Computed values

According to r²SCAN, Sr2Mg6Al intermetallic (space group C2/m) has an imaginary part of the interband dielectric function at 0.5 eV of 82, an imaginary part of the interband dielectric function at 0.75 eV of 76, an imaginary part of the interband dielectric function at 1 eV of 48, an imaginary part of the interband dielectric function at 1.25 eV of 36, an imaginary part of the interband dielectric function at 1.5 eV of 24 and an imaginary part of the interband dielectric function at 2 eV of 14.